{"compound": "luzonite AlGa3As4", "space_group": "No. 215", "system": "substitutional Ti on the Al site, an ordered alloy", "method": "DFT-HSE06", "remark": "this method missed its lab check on levels", "zero phonon line (electron capture at charge +1) [eV]": 1.27, "relaxation energy (electron capture at charge +1) [eV]": 0.13, "mean phonon energy (electron capture at charge +1) [meV]": 27, "lower bound on the Huang Rhys factor (electron capture at charge +1)": 5.0, "classical barrier to nonradiative capture (electron capture at charge +1) [eV]": 2.37, "emission peak if radiative (electron capture at charge +1) [eV]": 1.13}